Calculated properties

Compound  Space group  Case  Theory  Remark  Result
amorphous indium gallium zinc oxide with an atomic ratio of In:Ga:Zn = 3:2:1  -  O atom (of a hydroxyl; neighbours Zn at 1.97 Å (which has 5 O), Zn at 2.16 Å (4 O), In at 2.22 Å (6 O); H at 0.984 Å; 0.98 Å from the defect) at interstitial H (charge +1; as a hydroxyl; nearest metals Zn at 2.4 Å, In at 2.5 Å, Zn at 2.5 Å, Ga at 2.6 Å and Zn at 2.7 Å)  r2SCAN with half a core hole  such values missed their lab check; a learned potential made the glass  O K-edge XAS onset shift vs. the same atom in the defect-free structure 2.41 eV; centre-of-gravity shift of the O K-edge absorption spectrum with respect to the same atom in the defect-free cell 1.43 eV
MgZnO2 in space group Pmc2₁ doped to 1.3×10²¹ cm⁻³ with Cl on the O sublattice (3.12% of sites)  -  ordered alloy, periodic array of neutral dopants, site beside 2 Mg and 2 Zn, at the undoped r2SCAN lattice, site symmetry m, no spin-orbit coupling  TASK on r2SCAN geometries  not checked against measurements; another form is close in energy, and other methods may prefer it  electron–dopant scattering potential (rms matrix element × cell volume) for states 0.74 Å⁻¹ apart and 1.26 eV from the band edge 21 eV Å³
amorphous In-Ga-Zn oxide (In:Ga:Zn = 1:3:6)  -  Ga atom (bonded to 5 O at 1.89 to 1.97 Å), defect-free, quenched sample 5  LAK on r2SCAN geometries  such values missed their lab check; a learned potential made the glass  ⁷¹Ga NMR quadrupolar coupling parameter C_Q -13.4 MHz
adsorbate-free Ta(110)  -  surface Ta atom (bonded to 10 Ta, and to 2 O of the adsorbate; 0.1 Å above the adsorbate-free surface's top heavy atom) beside intact adsorbed HCOOH, adsorbate coverage of 0.81 per nm²  r2SCAN on r2SCAN+rVV10 geometries  -  Bader charge on Ta in the ground state 0.28 e; Bader charge on core-ionised Ta, counting the hole's positive charge -0.39 e
amorphous GaZnO_x (Ga/Zn = 1/2)  -  O atom (bonded to 2 Ga and 1 Zn; 2.81 Å from the defect) at interstitial H (charge -1; as H on metal; nearest metals Ga at 1.6 Å, Ga at 2.4 Å, Zn at 3.0 Å, Zn at 3.2 Å and Zn at 3.3 Å)  HSE06 on r2SCAN geometries  such values missed their lab check; a learned potential made the glass; usually not the lowest form at this charge; includes a lasting rearrangement of the glass  ¹⁷O quadrupolar coupling constant C_Q 4.94 MHz
wet-etch reaction in which aqueous HF2⁻ breaks the Si-Si bond of silicon modeled as a Si(SiH3)F2-SiH3 cluster  -  associative attack at 1 molar etchant, with 2 more water molecules included explicitly  ωB97M-V/SMD//B3LYP-D4  this method missed its lab check  gas-phase electronic term ΔE‡_gas of the Gibbs energy of activation at 25 °C 73.7 kJ mol⁻¹; solvation contribution to the Gibbs free energy of activation (implicit solvent, 25 °C) -11.6 kJ mol⁻¹; zero-point component ΔE_ZPE of the Gibbs activation energy at 25 °C -5.6 kJ mol⁻¹; thermal contribution to the activation enthalpy (excluding zero-point energy) at 25 °C -0.6 kJ mol⁻¹; activation entropy term −TΔS‡ at 25 °C 2.9 kJ mol⁻¹
alpha-quartz SiO2  P3221  Hf-Cu pair (Hf_Si–Cu_i), charge 0, spin 1/2, about C1 symmetry, nucleus: O with 2 Si at 1.63 to 1.64 Å and 1 Cu at 2.17 Å, 2.17 Å from the atom with the most spin  HSE06  this charge is never the stable one  smallest-magnitude principal value of the ¹⁷O hyperfine tensor -23.3 MHz; ¹⁷O A-tensor eigenvalue of intermediate magnitude -23.4 MHz; ¹⁷O principal hyperfine coupling constant (largest in magnitude) -29.6 MHz; core-polarisation term of the isotropic ¹⁷O HFCC 1.05 MHz
cubic In2O3  -  interstitial N, net magnetization 0 μB (q = +3), 1 μB (q = +2)  r²SCAN  -  mass-weighted atomic displacement between the relaxed +3 and +2 charge states 5.48 amu^½ Å; largest atomic displacement between the +3 and +2 charge states 0.71 Å
alpha-Al2O3  -  Y-Y pair (Y_Al–Y_Al), charge +2, spin 1, about C1 symmetry, nucleus: Y with 9 O at 2.04 to 2.91 Å, part of the defect, 6.14 Å from the atom with the most spin  PBEsol on HSE06 geometries  -  Voronoi atomic spin population ρ -0.001 electrons
adsorbate-free Mo(110)  -  band of the symmetric stretch of H bonded to Mo and Si (mixed with the antisymmetric stretch of H bonded to Mo and Si; 2 modes per cell) at the reacting site after the step SiH3(NiPr2) → SiH3* + NiPr2*, supercell cross-section 1.1 nm²  rev-vdW-DF2  not checked against measurements; the product may have lower forms  per-cell infrared absorption intensity for light polarized normal to the surface 13 km/mol
a single Os adatom on Cu(100)  -  -  transition-state theory on r2SCAN+rVV10  this method missed its lab check on barriers; the prefactor is assumed, and may be tenfold off  atomic exchange rate per path, adatom with surface atom, at 25 °C 50 s⁻¹; atomic exchange rate per path, adatom with surface atom, at 100 °C 7500 s⁻¹; atomic exchange rate per path, adatom with surface atom, at 250 °C 2.2e+06 s⁻¹; atomic exchange rate per path, adatom with surface atom, at 400 °C 5.3e+07 s⁻¹
the reaction Rh(C2H4)2(acac)* → Rh(C2H4)2* + acac* on Rh(211) precovered with 4.5 Si per nm²  -  1.78 nm² cell, acac: acetylacetonate  harmonic transition-state theory on RPBE//rev-vdW-DF2  may be too fast, as any rise to the separated fragments isn't counted  log10(kf/s⁻¹) at 200 °C 12.8; log10(kf/s⁻¹) at 300 °C 13.1; log10(kf/s⁻¹) at 400 °C 13.1; log10 of the probability of reaction per surface impingement from the gas at 300 °C -8.9